Simulation summary

Q: What does LDA give for monoclinic ZrO2, space group P21/c, doped with aluminum (6.25% of cation sites) and containing 1.56% compensating oxygen vacancies (epitaxially strained to the (001) plane of the polar phase at -2% biaxial strain, in its own lowest-energy orientation, single Zr30Al2O63 SQS) (remark: not checked against measurements)?
A: The theoretical band gap (counting any defect levels) is 3.5 eV.

Task: estimate the HSE06 on r2SCAN+rVV10 geometries result for the tetragonal polymorph of ZrO2 (P42/nmc) (in-plane lattice fixed to the polar phase's (001) plane at -1% biaxial strain, most stable orientation of this phase) (remark: not checked against measurements).
Answer: theoretical band gap 5.7 eV

Task: estimate the r²SCAN result for tetragonal HfO2 (P42/nmc) with Si on 6.25% of cation sites in a layer-by-layer filling of adjacent cation planes normal to the polar phase's c axis (fully relaxed Hf30Si2O64 supercell) (remark: not checked against measurements; the tetragonal cell is distorted, and is tetragonal only on average).
Answer: theoretical band gap (counting any defect levels) 5.0 eV

Q: What does HSE06 on r2SCAN+rVV10 geometries give for wurtzite AlN with B on 4.17% of the cation sites ((0001) film at -1% biaxial strain, one quasi-random Al46B2N48 cell) (remark: this method missed its lab check)?
A: The theoretical band gap (counting any defect levels) is 5.9 eV.

Q: What does HSE06 on r2SCAN+rVV10 geometries give for GaN, layered hexagonal, buckling suppressed by constraint, Ti dopant on 18.8% and compensating V_cation on 6.25% of cation sites (zero pressure, one Ga36Ti9N48 SQS) (remark: this method missed its lab check)?
A: The theoretical band gap (counting any defect levels) is 2.8 eV.

Q: What does HSE06 on r2SCAN+rVV10 geometries give for a 5-layer stack of WSe2 in AbA BaB CbC BcB CbC stacking (registry given bottom first, anions in caps) (remark: not checked against measurements)?
A: The theoretical band gap is 1.6 eV.

Q: What does HSE06 on r2SCAN+rVV10 geometries give for Mg-substituted wurtzite ZnO (50% of all cation sites) with substitution limited to every second c-plane cation layer (Zn24Mg24O48 cell at zero stress, uniform ferroelectric switching through the h-BN-like structure)?
A: The theoretical band gap (at the transition state) is 3.5 eV.

Q: What does HSE06 on r2SCAN+rVV10 geometries give for wurtzite-type AlN ((0001)-oriented film at 0% epitaxial strain, biaxial, uniform switching through the hexagonal layered (h-BN-type) phase)?
A: The theoretical band gap (at the transition state) is 5.0 eV.

Q: What does HSE06 on r2SCAN+rVV10 geometries give for tellurium-doped Hf0.5Zr0.5O2 in the polar Pca2_1 phase, Te on 12.5% of cation sites (zero pressure, single Hf14Zr14Te4O64 SQS realization, uniform (no nucleation or domain walls) switching via Pbcm with through-plane O displacement past the cations)?
A: The theoretical band gap (at the transition state) is 4.4 eV.

Q: What does HSE give for (Ga, Y)-codoped w-AlN with Ga on 4.17% and Y on 4.17% of cation sites (zero pressure, one Al44Ga2Y2N48 SQS) (remark: this method missed its lab check)?
A: The theoretical band gap (counting any defect levels) is 5.2 eV.

Q: What does GGA-PBEsol give for P42/nmc-phase HfO2 whose cation sites are 3.12% Ca and whose O sites are 1.56% vacant, the vacancies compensating the dopant (epitaxially strained to the (001) plane of the polar phase at -2% biaxial strain, in its own lowest-energy orientation, single Hf31CaO63 SQS) (remark: not checked against measurements)?
A: The theoretical band gap (counting any defect levels) is 4.1 eV.

Task: estimate the LDA result for non-polar orthorhombic (Pbcn) HfO2 with Zr on 25% of the cation sites, with the dopants filling adjacent cation planes in turn, normal to the polar phase's c axis (fully relaxed Hf24Zr8O64 supercell).
Answer: theoretical band gap (counting any defect levels) 4.7 eV

Task: estimate the HSE06 on r2SCAN+rVV10 geometries result for an antiparallel bilayer of SnS2 on H-MoTe2 in AbA CbA stacking (sites lettered from the bottom, anions in capitals, strained to a common lattice) (remark: not checked against measurements).
Answer: theoretical band gap 0.5 eV

Q: What does r2SCAN+rVV10 give for tetragonal (P42/nmc) HfO2 with uncompensated vacancies on 1.56% of the O sites (clamped to the polar phase's (001) plane at -2% biaxial strain, in its own lowest orientation, Hf32O63 cell) (remark: not checked against measurements)?
A: The theoretical band gap (counting any defect levels) is 2.0 eV.

Q: What does HSE06 on r2SCAN+rVV10 geometries give for wurtzite GaN ((0001) film at -2% biaxial strain, lowest unconstrained path found for polarization reversal in 48 formula units)?
A: The theoretical band gap (at the transition state) is 3.4 eV.

Q: What does r2SCAN+rVV10 give for the 180° domain wall on (100) in polar orthorhombic (Pca21) HfO2 (with the tetragonal pattern reversed and the polar layers in register, at -2% biaxial strain across the polar axis) (remark: not checked against measurements)?
A: The theoretical band gap (of a single domain, on the supercell's k-mesh) is 5.0 eV, the theoretical band gap (with the walls, on the supercell's k-mesh) is 4.7 eV, the valence band edge relative to a single domain's is 0.13 eV and the conduction band edge relative to a single domain's is -0.09 eV.